TiRuNiAl (space group F-43m, No. 216) by rMS-RPBEl -> formation energy from the elements -0.71 eV per atom